Calculated properties

HSE06 on r2SCAN geometries gives an O atom (bonded to 2 Ga and 1 Zn; 2.94 Å from the defect) at interstitial H (charge -1; as a hydroxyl; nearest metals Ga at 2.5 Å, Zn at 2.5 Å, In at 2.7 Å, Zn at 3.0 Å and In at 3.1 Å) in low-density amorphous InGaZnO4 (5.24 g/cm³) (remark: such values missed their lab check; a learned potential made the glass; it may ionize in a larger cell; metals trap two of the electrons, and in HSE06 such forms are almost never as stable as charge +1; includes a lasting rearrangement of the glass) a ¹⁷O quadrupolar coupling constant C_Q of -4.95 MHz.